Computed values

At the DFT-HSE06 level, Sn_Ga-V_Ga in GaAs (charge 0, spin 1, about Cs symmetry, nucleus: As with 3 Ga at 2.44 to 2.46 Å, with the most spin) (remark: probably depends on the cell's size; the isotropic part lacks core polarization; in a test radical the isotropic part was over 25% off the all-electron value) shows an arsenic-75 hyperfine tensor eigenvalue with the smallest absolute value of 114 MHz, an intermediate-magnitude principal value of the ⁷⁵As hyperfine tensor of 119 MHz and a ⁷⁵As hyperfine principal component A_zz (largest in magnitude) of 314 MHz.